Computed values

| formula | symmetry | functional | remark | energy of mixing from NiSn and NiIn in the P63/mmc structure [meV/atom] |
|---|---|---|---|---|
| Ni₂InSn | P6̄m2 | BEEF-vdW | doubtful | -0.642 |